Mg6Pt5Ag intermetallic, slab cut parallel to the (001) plane, ~14 Å thick ({101} of the parent tetragonal lattice), outermost Mg replaced by In; LDA; work function: 4.72 eV
orthorhombic MoW3S2Te6 [#25], neutral vacancy on the W sublattice (site 3 of 3), 24 atoms per supercell; rVV10; calculated gap between the highest occupied and lowest unoccupied levels: 0.000 eV